Compound & Symmetry & Method & Result \\
\hline
B1 Pt3 Sr1 Zn1 & #191 & DFT (r2SCAN) & bulk modulus 151 GPa \\
Bi2 Cr1 Zr6 & #189 & DFT (r2SCAN) & log moment slope with log volume 1.85; hydrostatic bulk modulus 96.2 GPa \\